DFT results

compound & symmetry & system & method & remark & result \\
\hline
SiGe & C2 & neutral Ge vacancy (V_Ge) (site 2 of 3), 30-atom simulation cell & r2SCAN meta-GGA & - & mean outward displacement of first-shell atoms from the defect site -0.240 Å; maximum host-atom displacement 0.347 Å \\
Rb5Cl4I (100) & C2/m & 6.8-Å-thick slab & DFT-LDA & - & E_vac − E_CBM 2.24 eV \\
Sr2Ag3AlSn4 & P-4m2 & neutral Ag vacancy (V_Ag) (5-fold site), 30-atom simulation cell & r2SCAN+D3(BJ)-ATM & - & electronic density of states near the Fermi level (within about 0.4 eV) 0.291 states/eV per atom \\
Ge3Si7C2 & P3m1 & In substituting for Ge (next to 1 Ge and 3 Si), 1 in 12 & BLYP & - & electronic density of states near the Fermi level (within about 0.4 eV) 0.119 states/eV per atom \\
Ta2Nb2As7P & P1 & - & DFT (PBEsol) & - & formation energy -0.58 eV/atom \\
TaRh4 & I4/mmm & - & r2SCAN meta-GGA & - & a-axis length 2.747 Å; unit cell dimension c 19.21 Å; crystal density 13.57 g/cm3; average nearest-neighbour interatomic distance 2.708 Å; average distance from Ta to its 12 nearest neighbors 2.759 Å \\
Pt2Ge & P31m & Rh on the Ge site (Rh_Ge) (site 1 of 2), 1 of 9 replaced & optB88-vdW & doubtful: it includes the strain energy of another functional's geometry & energy of substitution 1.99 eV \\
SrCa2Te3 (010) & Immm & 12.8-Å-thick slab & r2SCAN meta-GGA & - & E_vac − E_CBM 2.63 eV \\
V2PtSi2 & P4/mbm & - & vdW-DF3-opt2 & - & electronic density of states near the Fermi level (within about 0.2 eV) 0.829 states/eV per atom \\
HfTiIr4Zn2 & P4/mmm & neutral Ti-on-Ir antisite defect (Ti_Ir), 32-atom supercell, referenced to the pure elements & r2SCAN+SOC & doubtful: it includes the strain energy of another functional's geometry & defect formation energy 1.59 eV \\
SrMgZnGe2 & I-4m2 & (100) surface, 6.6 Å film & r2SCAN meta-GGA & - & average nearest-neighbour interatomic distance 2.714 Å; separation of the film's two opposite outermost atomic planes 4.961 Å; minimum interatomic distance 2.479 Å \\
Mg5CuZn4 & P4/mmm & neutral Zn vacancy (V_Zn) (8-fold site), 40-atom supercell, referenced to the pure elements & SevenNet-0 (machine-learned potential) & - & defect formation energy 0.35 eV \\
HfTiAsP & P63mc & neutral As vacancy (V_As), 32-atom supercell, referenced to the pure elements & AM05 & doubtful: it includes the strain energy of another functional's geometry & defect formation energy 3.65 eV \\
KAg3ZrSe2S2 & Cmm2 & - & DFT-LDA & - & atomic volume 25.2 Å³ per atom \\
TiCl2 & R3m & ultrathin sheet, number of layers: 3 & rVV10 & - & hole conductivity effective mass (directional harmonic mean) 0.665 m_0 \\
GeBi2Se4 & R-3m & - & DFT-LDA & - & effective mass of electrons 0.15 m_0 \\
BaTiH4 & R-3m & neutral H vacancy (V_H) (9-fold site), 42-atom supercell, referenced to the pure elements & SevenNet-0 (machine-learned potential) & doubtful: the cells may differ in a second way, such as a distortion that only some of them made, so their differences needn't come from the stated change & defect formation energy -0.46 eV \\
Hf3SiC (110) & Cmcm & 6.5-Å-thick slab & rev-vdW-DF2 & - & work function Φ 3.59 eV \\
Ta3V3Pt2 & R32 & - & DFT (PBEsol) & - & atomic volume 15.3 Å³ per atom \\
Hf5Se4 & I4/m & - & DFT (PBEsol) & - & calculated E_gap 0.00 eV \\
Pd8SnSb2 & C2/m & - & PET-MAD-S 1.6 (machine-learned potential) & - & bulk elastic modulus 129 GPa \\
SrNb6Sn6 & P6/mmm & neutral Sn vacancy (site 2 of 3), 26-atom cell & DFT (PBEsol) & - & electronic density of states near the Fermi level (within about 0.4 eV) 0.691 states/eV per atom \\
Ba4AsBr5 & Immm & - & DFT (PBEsol) & - & Hill shear modulus 11.40 GPa; Hill-averaged Young's modulus 29.27 GPa; Poisson's ratio from the Hill-averaged bulk and shear moduli 0.284; longitudinal wave speed cL in a polycrystal 2.939 km/s; transverse wave speed cT in a polycrystalline solid 1.613 km/s \\
Cd6SeTe5 & P1 & Br on the Se site (Br_Se), 1 of 4 replaced & r2SCAN meta-GGA & - & a-axis length 4.630 Å; b lattice parameter 7.501 Å; unit cell dimension c 12.19 Å; average distance from the dopant site to its 4 nearest neighbors 2.958 Å; volume change per atom 1.431 % \\